First-principles data

1. Cd6MnO8 [Fm-3m]: DFT-HSE06 calculated energy band gap 1.70 eV
2. monoclinic Ni5(TeO3)4Cl2 [#15]: r2SCAN+U+rVV10 calculated energy band gap 3.20 eV
3. tetragonal Zn5In2S8 [#119]: DFT-HSE06 calculated energy band gap 2.64 eV [measured: Zn5In2S8 (hexagonal): band gap 2.84 eV]
4. monoclinic SbSi31O64 [#5]: DFT-HSE06 calculated energy band gap 2.25 eV